Computed values

DFT-r2SCAN predicts that monoclinic Li$_{3}$Ga$_{2}$AlO$_{6}$ (C2/m, monoclinic) has a volume of 9 Å³ per atom.
DFT-r2SCAN gives rhombohedral Ag$_{3}$Pd$_{3}$O$_{8}$ (R-3m, rhombohedral) a density of 7.15 g/cm³, a cohesive energy of 3.47 eV/atom and a states at Fermi level of 0.311 per eV per atom.
r2SCAN+rVV10 predicts that Mg3Fe2O4(OH)4 (P-3m1) has a density of 3.15 g/cm³, an energy above competing phases of 62 meV/atom and a cohesive energy of 4.72 eV/atom.
r2SCAN, static, by perturbation theory gives LiBO2 (I-42d) a powder's static d of 0.54 pm/V and a largest static d for like polarisations of 0.74 pm/V.
DFT-r2SCAN predicts that orthorhombic Y$_{2}$O$_{2}$(CO$_{3}$) (Cmcm, orthorhombic) has a shear modulus of 57 GPa and a Young's modulus of 151 GPa.
r2SCAN+rVV10 gives trigonal SnP$_{2}$Se$_{6}$ (P-31c, trigonal) a density of 4.62 g/cm³, an energy above competing phases of -47 meV/atom and a cohesive energy of 3.21 eV/atom.
DFT-r2SCAN gives monoclinic KB$_{2}$PO$_{6}$ (Cc, monoclinic) a volume of 11 Å³ per atom.
In the lab, TiO2 (P42/mnm) shows a shear modulus of 113.6 GPa (rutile, 298 K) and a Young's modulus of 290 GPa (rutile). DFT-PBE predicts that rutile TiO$_{2}$ (P4$_{2}$/mnm, tetragonal) has a shear modulus of 110 GPa and a Young's modulus of 279 GPa.
DFT-HSE06 gives KBaMg3As3 (P4/nmm, tetragonal) a computed least direct gap of 1.63 eV.
r2SCAN+rVV10 gives WOF3 (P42/mnm) a density of 6.78 g/cm³, an energy above competing phases of 117 meV/atom and a cohesive energy of 5.36 eV/atom.
DFT-HSE06 gives orthorhombic Rb$_{3}$AgO$_{2}$ (Ibam, orthorhombic) a computed least direct gap of 2.83 eV.
DFT-PBEsol predicts that tetragonal KNi$_{2}$Se$_{2}$ (I4/mmm, tetragonal) has a logarithmic mean energy of the phonons that couple of 9.0 meV, a London penetration depth without defects of 80 nm, a coherence length without defects of 50 nm, a spread of the superconducting gap over the Fermi surface of 38 % and a product of λ and the phonons' mean square energy of 121 meV².
DFT-r2SCAN gives monoclinic EuNbO$_{4}$ (P2/c, monoclinic) (remark: the magnetic order is undecided) a largest atomic moment of 5.98 μB, a magnetisation of 0.00 T and a lead of parallel spins over the best other order of 0.0 meV per magnetic atom.
r2SCAN+rVV10 gives trigonal K$_{2}$LiAs$_{3}$Te$_{3}$O$_{18}$ (P3, trigonal) a density of 4.29 g/cm³, an energy above competing phases of 24 meV/atom and a cohesive energy of 4.07 eV/atom.
DFT-r2SCAN predicts that tetragonal PrMg$_{2}$PdPb (I4/mmm, tetragonal) has a volume of 23 Å³ per atom.
the learned potential PET-MAD (on structures that it relaxed and DFT didn't) gives rock-salt NaCl (ion: Na, by: vacancy) a migration barrier for Na by vacancies, by a learned potential of 0.51 eV and a migration barrier for Na by vacancies in all three directions, by a learned potential of 0.51 eV.